Simulation summary

With r2SCAN+rVV10 shifted to the HSE06 gap, we obtain for rhombohedral GdHBrF (No. 166) a real part of the refractive index at 589 nm with the electric field perpendicular to c of 1.97 and a refractive index n in the crystallographic c direction at λ = 589 nm of 1.88.